{"formula": "ZrTaB₄", "sg": "Immm, No. 71", "xc": "RPA@r2SCAN", "formation energy per atom [eV atom⁻¹]": -0.87}
{"formula": "Al₄N₃As", "sg": "Pmm2, No. 25", "xc": "PBEsol", "formation energy per atom [eV atom⁻¹]": -0.97}